Computed values

180° domain wall on (110) in ferroelectric orthorhombic Pca2_1 HfO2 with Gd substituted for Hf at the wall, reversed tetragonal distortion with in-register polar layers, q = -1, site (0, 0, 0) of the nonpolar parent cell, 73 Å² of wall per defect, wall motion via oxygen crossing the cation plane | LDA on r²SCAN+rVV10 geometries (remark: not checked against measurements; depends on the cell's width; uncorrected for its images' field, which can attract the wall) | largest overall uphill energy for the domain wall to get past the defect, easier of the two directions: 0.322 eV | overall energy barrier for the domain wall to pass the defect, harder direction: 0.369 eV